DFT results

Compound & System & Functional & Remark & Result \\
\hline
amorphous SiO2 with 4.1×10¹⁴ OH/cm² & reaction O-H* + SiMe3(NEt2) → O-SiMe3* + HNEt2 (first ligand exchange), 1.45 nm² surface cell & r2SCAN+rVV10 & not checked against measurements; one patch of a glass that a learned potential made; the reference surface relaxed to a lower form & binding energy before reaction (negative if bound) -1.04 eV; ΔE_rxn from the separated reactants to the separated products -1.03 eV; reaction energy for the lowest-energy site found, between separated reactants and separated products -1.09 eV; energy of the adsorbed products relative to the separated reactants, before desorption -1.57 eV; ΔE_des of the gaseous product 0.55 eV \\
hydroxylated α-Al2O3(0001), with 15.3 bridging OH per nm² & reaction O-H* + Ru(EtCp)2 → O-Ru(EtCp)* + EtCpH (first ligand exchange), 1.37 nm² cell & RPBE//r2SCAN+rVV10 & not checked against measurements & binding energy before reaction (negative if bound) 0.46 eV; ΔE_rxn from the separated reactants to the separated products 1.81 eV; reaction energy for the lowest-energy site found, between separated reactants and separated products 1.92 eV; energy of the adsorbed products relative to the separated reactants, before desorption 3.67 eV \\
H-terminated Si(001)-(2×1) with one subsurface Ge atom directly below the reaction site & reaction SiH4(g) + H* → SiH3* + H2(g) (exchange with a surface group; the molecule's Si atom gives one of its own H atoms to the leaving group, and takes the surface's) at a surface Si atom, 2.36 nm² surface cell & ωB97M-V//r2SCAN+rVV10 with a CCSD(T) cluster correction & not checked against measurements & binding energy before reaction (negative if bound) -0.27 eV; ΔE_rxn from the separated reactants to the separated products -0.14 eV; energy of the adsorbed products relative to the separated reactants, before desorption -0.18 eV; ΔE_des of the gaseous product 0.04 eV \\
hydroxylated (0001) slab of hexagonal La2O3 bearing 10.0 OH per square nanometer of surface & reaction O-H* + AlMe2Cl → O-AlMeCl* + CH4 (first ligand exchange), 1.20 nm² surface cell & HSE06-D3(BJ)//r2SCAN+rVV10 & not checked against measurements & binding energy before reaction (negative if bound) -3.02 eV; ΔE_rxn from the separated reactants to the separated products -3.84 eV; energy of the adsorbed products relative to the separated reactants, before desorption -4.08 eV; ΔE_des of the gaseous product 0.24 eV \\